HSE06 on r2SCAN geometries gives a Ga atom (bonded to 6 O; to 5 O without the defect; 3.60 Å from the defect) at an O vacancy (charge +2; the missing O was bonded to 3 Ga; nearest metals Ga at 1.9 Å, Ga at 1.9 Å, Ga at 2.0 Å, Ga at 3.1 Å and Ga at 3.2 Å) in amorphous Ga2O3 (remark: such values missed their lab check; a learned potential made the glass; the sign means little, as η is near 1) a quadrupole coupling C_Q of ⁷¹Ga of -19.8 MHz. HSE06 on r2SCAN geometries predicts that a Ga atom (bonded to 5 O; 3.57 Å from the defect) at an O vacancy holding one H (charge +1; as H on metal; the missing O was bonded to 3 Ga; nearest metals Ga at 1.8 Å, Ga at 1.8 Å, Ga at 2.0 Å, Zn at 2.9 Å and Ga at 3.0 Å) in a-GaZnO (Ga:Zn = 5:1) (remark: such values missed their lab check; a learned potential made the glass) has a quadrupole coupling C_Q of ⁷¹Ga of 20.8 MHz. HSE06 on r2SCAN geometries gives a Ga atom (bonded to 5 O at 1.84 to 2.07 Å) in a-InGaO (In:Ga = 1:2) (melt-quench model no. 4, without defects) (remark: such values missed their lab check; a learned potential made the glass) a quadrupole coupling C_Q of ⁷¹Ga of -20.2 MHz. HSE06 on r2SCAN geometries gives a Ga atom (bonded to 5 O; 2.84 Å from the defect) at an O vacancy (charge +2; the missing O was bonded to 3 Ga; nearest metals Ga at 2.0 Å, Ga at 2.0 Å, Ga at 2.3 Å, Ga at 2.8 Å and Ga at 3.0 Å) in amorphous In-Ga oxide (In:Ga = 1:5) (remark: such values missed their lab check; a learned potential made the glass) a quadrupole coupling C_Q of ⁷¹Ga of 28.1 MHz.